1. amorphous InGaZnO4 of low density (4.75 g/cm³), O atom (neighbours Zn at 1.84 Å (which has 4 O), Ga at 1.92 Å (4 O), In at 2.08 Å (5 O); 3.6 Å from the defect) at interstitial H (charge -1; as H on metal; nearest metals Ga at 1.7 Å, In at 2.0 Å, In at 2.4 Å, In at 3.2 Å and Ga at 3.4 Å): DFT-r2SCAN (remark: not checked against measurements; a learned potential made the glass; usually not the lowest form at this charge; without the cell's charged background, about 0.2 eV higher per unit of positive charge; with the core hole its sign may differ) O 1s binding energy shift in the initial-state approximation, relative to the O mean in the pristine film -0.40 eV, defect-induced initial-state shift in the O 1s binding energy of the same atom -0.63 eV